Computed values

We ran HSE06 on a complex of an O vacancy and Ge-site Hf in hexagonal GeO₂ (spin-1/2 center with charge +1 and roughly C1 symmetry) (remark: this charge is never the stable one) and found that its total spin population on the Ge atoms is 0.64 electrons, its total spin population on the Hf atoms is 0.00 electrons and its total spin population on the O atoms is 0.36 electrons.